First-principles data

| crystal | case | theory | remark | ⁷¹Ga NMR quadrupolar coupling parameter C_Q [MHz] | asymmetry parameter of the nuclear quadrupole interaction |
|---|---|---|---|---|---|
| amorphous InGaZnO4 | Ga atom (neighbours O at 1.85, 1.87 and 1.92 Å; H at 1.60 Å; nearest metal Ga at 2.97 Å; 1.6 Å from the defect) at interstitial H (charge -1; as H on metal; nearest metals Ga at 1.6 Å, Zn at 2.0 Å, Ga at 2.8 Å, In at 3.0 Å and Ga at 3.3 Å) | LAK on r2SCAN geometries | such values missed their lab check; a learned potential made the glass; usually not the lowest form at this charge; includes a lasting rearrangement of the glass | -17.8 | 0.62 |
| amorphous In-Ga-Zn-O (In:Ga:Zn = 1:3:2) | Ga atom (neighbours O at 1.88, 1.89 and 1.90 Å; H at 1.54 Å; nearest metal Ga at 3.01 Å; 1.54 Å from the defect) at an O vacancy holding two H (charge 0; as two H on metals; the missing O was bonded to 1 In, 1 Ga and 2 Zn; nearest metals Zn at 1.7 Å, Ga at 1.9 Å, Zn at 2.3 Å, In at 2.4 Å and Zn at 3.5 Å) | r2SCAN | such values missed their lab check; a learned potential made the glass; the sign means little, as η is near 1 | -28.4 | 0.96 |